Simulation summary

Within DFT-r2SCAN, Y5Al4 in #14 (remark: metallic, and in good metals electrons carry most of the heat) is found to have a Pugh ratio (K/G) of 2.11, a longitudinal wave velocity of 5.00 km/s, a transverse speed of sound of 2.69 km/s, a Debye-averaged speed of sound of 3.01 km/s, a T_D of 300 K and a theoretical minimum κ_L of 0.65 W/m-K.

Within DFT-r2SCAN, ZrCoB4 in #55 is found to have a density of states at the Fermi level of 0.31 per eV per atom.

Tl3ThCl7 in Cm was studied in r2SCAN+rVV10, where its energy separation between the two highest valence bands equals 0.00 eV.

Within DFT-r2SCAN, La3Ir2Si3 in #63 is found to have an ω_p of 2.61 eV, a v_F,rms of 3.11 ×10⁵ m/s, an interconnect figure of merit ρλ of 25.2 ×10⁻¹⁶ Ω m², a lowest free-carrier plasma energy of 1.67 eV, a highest plasma frequency ω_p in any direction of 3.44 eV and a resistivity–mean free path product along the best axis of 15.9 ×10⁻¹⁶ Ω m².